Computed values

clean MgO(100) slab, surface Mg atom (bonded to 5 O, and to N of the adsorbate; 0.1 Å above the adsorbate-free surface's top heavy atom; Mg-O 2.07 to 2.22 Å, Mg-adsorbate N 2.18 Å; one of 2 alike) beside intact adsorbed W(NtBu)2(NMe2)2, adsorbed at an areal density of 0.57/nm²; HSE06 ΔSCF on r2SCAN+rVV10 geometries (remark: its lab check passed, but had no case like this); Mg 2p3/2 chemical shift referenced to the substrate's own Mg 2p3/2 line 0.21 eV